According to DFT-PBEsol, the Sn(In) defect (site 2 of 3) in ordered CuIn1.5Ga0.5 (space group No. 115) (1 in 12) has a near-Fermi-level density of states (DOS, window half-width ≈ 0.4 eV) of 0.314 states/eV per atom.

According to DFT-r2SCAN, a neutral Ti vacancy (site 2 of 2) in WTi3O8 (space group C2/m) (36-atom cell) has a near-Fermi-level density of states (DOS, window half-width ≈ 0.4 eV) of 0.298 states/eV per atom, a spin polarization near the Fermi level of 30.69 %, a total magnetic moment per cell of 1.911 μB and a max. atomic spin moment ms of 0.249 μB.

At the WC level, W4Mo3C7 (space group No. 187) shows a near-Fermi-level density of states (DOS, window half-width ≈ 0.4 eV) of 0.198 states/eV per atom.

According to DFT-r2SCAN, Ta3Si4 (space group No. 139) has a near-Fermi-level density of states (DOS, window half-width ≈ 0.4 eV) of 0.402 states/eV per atom.